First-principles data

alpha-AlF3, interstitial C (C(i)) by r2SCAN meta-GGA (remark: the guest may have taken a host atom's site) => closest carbon–fluorine distance, charge state +4 1.32 angstrom
cubic CaF2 (space group Fm-3m), interstitial C (C(i)) by r2SCAN meta-GGA (remark: the guest may have taken a host atom's site) => closest carbon–fluorine distance, charge state +4 1.31 angstrom
rutile MgF2 (space group P42/mnm), interstitial C by DD-RSH-CAM => closest carbon–fluorine distance, charge state +4 1.28 angstrom, closest carbon–fluorine distance, charge state +2 1.36 angstrom, closest carbon–fluorine distance, charge state 0 1.31 angstrom, closest carbon–fluorine distance, charge state -1 1.48 angstrom, closest carbon–magnesium distance, charge state -4 2.03 angstrom